Calculated properties

| crystal | symmetry | method | electron band mass [m0] |
|---|---|---|---|
| half-Heusler HfPtGe | F-43m | r2SCAN | 1.01 |
| ordered YOBr0.5I0.5 | P4mm | r²SCAN+D3(BJ) | 1.75 |
| RbNaZn2Sb2 | P-3m1 | PBEsol | 0.06 |
| ordered Cs0.5Rb0.5Li2P | Pmm2 | r2SCAN | 0.31 |
| Ca3Ga2As4 | C2/c | MGGAC | 0.43 |
| ordered Hf0.5Zr0.5GeO4 | I-4m2 | LDA | 0.50 |
| Ba4N2HI | R-3m | r2SCAN | 0.75 |
| ordered Cs1.5Rb0.5Se | P-4m2 | AK13 | 1.03 |